When AgAsClIn [I212121] (-0.5% (001) biaxial strain) is calculated with PBEsol, the distance from chlorine to the furthest atom in its first coordination sphere is 2.802 angstrom.
When Cl6Mg2Zn [C2/m] (+1% (001) biaxial strain) is calculated with PBE+D3(BJ), the distance from chlorine to the furthest atom in its first coordination sphere is 2.508 angstrom.
We ran PBEsol on orthorhombic CaCl2 [Pnnm] (-1% biaxial strain in the (100) plane) and found that its distance from chlorine to the furthest atom in its first coordination sphere is 2.719 angstrom and its lattice strain perpendicular to the (100) planes is 2.637 %.
We ran PBE+D3(BJ) on aluminum chloride [C2/m] (+0.75% (001) biaxial strain) and found that its distance from chlorine to the furthest atom in its first coordination sphere is 2.339 angstrom and its lattice strain perpendicular to the (001) planes is -0.206 %.
When AuCl4Ga [C2/m] (under 1 GPa) is calculated with PBE+D3(BJ), the distance from chlorine to the furthest atom in its first coordination sphere is 2.437 angstrom and the volumetric strain is -5.567 %.